| crystal | space group | theory | result |
|---|---|---|---|
| ordered LaAlTe0.5Se1.5 | No. 6 | PET-OMAD-S (machine-learned potential) | shear modulus (Hill average) 30.86 GPa; Young's modulus (Hill average) 77.76 GPa; Poisson's ratio (Hill average) 0.260; longitudinal speed of sound in a polycrystal 4.047 km/s; transverse speed of sound in a polycrystal 2.305 km/s; elastic Debye temperature 261.3 K |
| MoPb2 | No. 140 | PET-OMat-S (machine-learned potential) | shear modulus (Hill average) 44.82 GPa; Young's modulus (Hill average) 115.5 GPa; elastic constant C11 151.6 GPa; elastic constant C12 46.05 GPa; elastic constant C13 65.38 GPa; elastic constant C33 170.3 GPa |